Computed values

- BiFeOTe2 in P1, triclinic, (010)-oriented surface, top layer Te, then Te and 2 Fe: r2SCAN work function 4.9 eV
- Ba3Sr4O7 in Immm, (001) surface, ending in half a plane of BaO over SrO, from the bulk band edges: r2SCAN electron affinity 0.2 eV
- Ca2ZnN2 in I4/mmm, Zn on N's site: DD-RSH-CAM (remark: further charges may be stable) transition level above valence band (+3/+1) 0.99 eV, transition level below conduction band (+3/+1) 1.11 eV, transition level above valence band (+1/0) 1.45 eV, transition level below conduction band (+1/0) 0.65 eV
- Sr4Ti3IrO12 in P4/m, (110) surface, ending in Sr4O4 over 2 O, from the bulk band edges: HSE06 electron affinity 1.8 eV